Calculated properties

Compound & Space group & System & Theory & Remark & On-site force constant of Co (softest direction) [eV/Å²] & On-site force constant of Co (intermediate direction) [eV/Å²] & On-site force constant of Co (stiffest direction) [eV/Å²] \\
\hline
4H-SiC & P63mc & Co on C's site, 4H polytype, quasi-cubic (k) C site, charge +1, Co relaxed off the site, like an interstitial beside a vacancy & PBEsol & from a small supercell, whose images affect the defect strongly; rough, as a distortion around the defect is nearly unstable & 9.4 & 21.6 & 22.0 \\